{"formula": "grossular (Ca3Al2Si3O12)", "xc": "DFT (r2SCAN)", "nearest neighbours (Si–O) [Å]": 1.65, "nearest neighbours (Al–O) [Å]": 1.92, "nearest neighbours (Ca–O) [Å]": 2.32}
{"formula": "tetragonal Cs3In2I7", "sg": "I4/mmm", "xc": "r²SCAN+rVV10", "nearest neighbours (In–I) [Å]": 2.99, "nearest neighbours (Cs–I) [Å]": 3.79}
{"formula": "monoclinic TlCu(SeO4)(OH)", "sg": "P21/m", "xc": "DFT (r2SCAN)", "nearest neighbours (H–O) [Å]": 0.97, "nearest neighbours (Se–O) [Å]": 1.63, "nearest neighbours (Cu–O) [Å]": 1.91, "nearest neighbours (Tl–O) [Å]": 2.65}
{"formula": "rhombohedral SnNb2O6", "sg": "R3m", "xc": "DFT (r2SCAN)", "nearest neighbours (Nb–O) [Å]": 1.82, "nearest neighbours (Sn–O) [Å]": 2.17}
{"formula": "tetragonal YbB4", "sg": "P4/mbm", "xc": "DFT (r2SCAN)", "nearest neighbours (B–B) [Å]": 1.63, "nearest neighbours (Yb–B) [Å]": 2.71}
{"formula": "K2UGeO6", "sg": "P42/m", "xc": "DFT (r2SCAN)", "nearest neighbours (Ge–O) [Å]": 1.77, "nearest neighbours (U–O) [Å]": 1.83, "nearest neighbours (K–O) [Å]": 2.50}
{"formula": "Li2RuF6", "sg": "P42/mnm", "xc": "DFT (r2SCAN)", "nearest neighbours (Ru–F) [Å]": 1.89, "nearest neighbours (Li–F) [Å]": 1.98}
{"formula": "monoclinic LaTaO4", "sg": "C2/c", "xc": "DFT (r2SCAN)", "nearest neighbours (Ta–O) [Å]": 1.86, "nearest neighbours (La–O) [Å]": 2.43}
{"formula": "orthorhombic La2ScTaO7", "sg": "Imma", "xc": "DFT (r2SCAN)", "nearest neighbours (Ta–O) [Å]": 1.98, "nearest neighbours (Sc–O) [Å]": 2.12, "nearest neighbours (La–O) [Å]": 2.28}
{"formula": "full-Heusler Ru2CrGe", "xc": "DFT (r2SCAN)", "nearest neighbours (Ru–Cr) [Å]": 2.58, "nearest neighbours (Ru–Ge) [Å]": 2.58}
{"formula": "Cu2OCl2", "sg": "Fddd", "xc": "DFT (r2SCAN)", "nearest neighbours (Cu–O) [Å]": 1.95, "nearest neighbours (Cu–Cl) [Å]": 2.26}
{"formula": "Mg3MnH7", "sg": "P63/mmc", "xc": "DFT (r2SCAN)", "nearest neighbours (Mn–H) [Å]": 1.62, "nearest neighbours (Mg–H) [Å]": 1.88}